First-principles data

Within PBEsol, the (100) surface of MnZn2N3 (space group Cmc21) (14.1 Å film) (remark: not the ground state) is found to have a surface energy of 1.1 J/m2.

PtScGe (001) (space group Pnma) (film thickness 14.8 Å) was studied in HSE03 (remark: doubtful: it includes the strain energy of another functional's geometry), where its surface energy equals 1.9 J/m2.

CoBaTe2O8 (100) (space group C2/m) (film thickness 8.5 Å) was studied in HSE06, where its surface energy equals 0.7 J/m2.

Within LDA, FeHfB4 (110) (space group Cmmm) (film thickness 11.1 Å) (remark: doubtful: it includes the strain energy of another functional's geometry) is found to have a surface energy of 3.7 J/m2.

Within HISS, Ru6ZrSc5 (001) (space group Immm) (film thickness 20.2 Å) (remark: doubtful: it includes the strain energy of another functional's geometry) is found to have a surface energy of 2.1 J/m2.

The (110) surface of Hf4CN3 (space group P4/mmm) (9.1 Å film) was studied in PBEsol, where its surface energy equals 1.7 J/m2.

The (100) surface of ZrCo2As2 (space group P4/nmm) (4.0 Å film) was studied in MACE-MPA-0 (machine-learned potential), where its surface energy equals 1.0 J/m2.

Within r2SCAN, Ti2BN (100) (space group Cmcm) (film thickness 6.2 Å) is found to have a surface energy of 3.1 J/m2.